DFT results

transition-state theory on rev-vdW-DF2//r²SCAN+rVV10 run on pristine W(110), HfCl4 adsorbed on a full inhibitor layer of (tert-butyl)(dimethylamino)dimethylsilane (bound by SiMe2(tBu)(NMe2) → SiC8H20N* + ½ H2; 2.0 per nm²), cell footprint 1.48 nm², gas pressure set to 10 Pa (remark: not checked against measurements; it binds more strongly between the inhibitors; rates may be too high at low temperature; with estimated vibrations) finished: log10(θ) at adsorption-desorption equilibrium for the intact molecule, 250 °C, reactions ignored = -9.2
transition-state theory on optB88-vdW//r²SCAN+rVV10 run on bare TiN(100) surface, H2 adsorbed on a full inhibitor layer of trimethoxy(phenyl)silane (bound by SiPh(OMe)3 → SiC8H11O2* + CH3O*; 1.1 per nm²), cell footprint 1.78 nm², gas pressure set to 10 Pa (remark: r2SCAN+rVV10 missed its lab check on layers' densities and losses) finished: log10(θ) at adsorption-desorption equilibrium for the intact molecule, 250 °C, reactions ignored = -8.9
transition-state theory on r²SCAN+rVV10 run on hydroxylated (-111) surface of monoclinic HfO₂ with terminal and bridging OH coverages of 2.3 and 2.3 nm⁻², respectively, bis(ethylcyclopentadienyl)ruthenium adsorbed on a full inhibitor layer of aniline (bound by aniline + OH* → C6H6N* + H2O; 4.6 per nm²), less one molecule per cell,, cell footprint 1.31 nm², gas pressure set to 10 Pa (remark: not checked against measurements; with estimated vibrations) finished: log10(θ) at adsorption-desorption equilibrium for the intact molecule, 250 °C, reactions ignored = -7.3
transition-state theory on HSE06-D3(BJ)//r²SCAN+rVV10 run on amorphous SiO2 with 4.1 OH per nm², tricarbonyl(trimethylenemethane)ruthenium adsorbed on a full inhibitor layer of phenol (bound by phenol + OH* → C6H5O* + H2O; 4.1 per nm²), less one molecule per cell,, 1.45 nm² cell, gas at 10 Pa (remark: not checked against measurements; one patch of a glass that a learned potential made; the slab has a lower form; with estimated vibrations) finished: log10(θ) at adsorption-desorption equilibrium for the intact molecule, 250 °C, reactions ignored = -8.0
transition-state theory on optB88-vdW//r²SCAN+rVV10 run on pristine Cu(111), (tert-butylimido)tris(dimethylamido)tantalum adsorbed on a full inhibitor layer of butanethiol (bound by BuSH → C4H9S* + ½ H2; 6.1 per nm²), cell footprint 1.48 nm², gas pressure set to 10 Pa (remark: not checked against measurements; with estimated vibrations) finished: log10(θ) at adsorption-desorption equilibrium for the intact molecule, 250 °C, reactions ignored = -8.9